Calculated properties

SevenNet-l3i5 (machine-learned potential) predicts that a neutral Sc-on-Co antisite in ScZrCo4 [F-43m] (24-atom cell, from the pure elements) has a ΔEf of 1.34 eV.

SevenNet-l3i5 (machine-learned potential) gives In5GaAl2P8 [Fmm2] a G_VRH of 37.87 GPa, a Hill-averaged Young's modulus of 94.78 GPa, a highest zone-center phonon frequency of the computed cell of 411.2 cm^-1, a ΔE_mix vs. I-42m In3AlP4 and I-42m Ga3AlP4 of 6.142 meV/atom, a Poisson's ratio (Voigt–Reuss–Hill average) of 0.252 and a hardness (Vickers, empirical estimate) of 5.718 GPa.

r2SCAN predicts that the (100) surface of WTiO4 [Imm2] (8.0 Å film) has a theoretical band gap of 0.24 eV.

PBEsol gives a (110)-oriented Ni2GaAl surface [#225] (d_slab = 6.1 Å) an E_surf of 1.59 J/m^2.